First-principles data

* Hf3Si3P8 in C2, neutral missing P atom (site 4 of 4), 28-site supercell, all Δμ = 0 relative to the elemental phases: SCAN (remark: doubtful: it includes the strain energy of another functional's geometry) formation energy 1.3 eV
* alpha-ZrSi in Pnma, neutral O interstitial, 32-atom cell, Si-rich: PBE (remark: doubtful: it includes the strain energy of another functional's geometry) formation energy -1.5 eV
* Sn3Si5Ge8 in P1, neutral Ge vacancy (site 5 of 8), 32-atom cell, from the pure elements: PET-OMat-S (machine-learned potential) formation energy 2.2 eV
* ferroelectric lithium niobate in R3c, neutral missing Nb atom, 40-site supercell, all Δμ = 0 relative to the elemental phases: r²SCAN (remark: doubtful: it includes the strain energy of another functional's geometry) formation energy 18.1 eV
* Hf2ZrS5Te in P3m1, neutral missing Zr atom, 36-site supercell, all Δμ = 0 relative to the elemental phases: PBE+D3(BJ) (remark: doubtful) formation energy 8.6 eV
* BiSb3Te6 in Cm, neutral missing Te atom (site 4 of 6), 30-site supercell, all Δμ = 0 relative to the elemental phases: MACE-MPA-0 (machine-learned potential) (remark: doubtful: it includes the strain energy of another functional's geometry) formation energy 0.6 eV
* PbCdTe2 in P1, neutral Cd-on-Te antisite defect (site 1 of 6), 24-site supercell, all Δμ = 0 relative to the elemental phases: PBE (remark: doubtful: it includes the strain energy of another functional's geometry) formation energy 1.6 eV
* ordered Hf0.25Zr0.25Ti0.5N in Pmm2, neutral missing Zr atom, 32-site supercell, all Δμ = 0 relative to the elemental phases: PBE (remark: doubtful: it includes the strain energy of another functional's geometry) formation energy 3.2 eV